Computed values

1. Si at the grain boundary of a Σ3 (112)[11̄0] symmetric tilt bicrystal of fcc Rh, substituting for Rh, 1.41 solute atoms per nm²: r2SCAN meta-GGA shortest Si-Rh contact 2.51 Å, Q_Bader of solute Si 0.74 e, additional expansion perpendicular to the boundary plane vs. the clean boundary -0.03 Å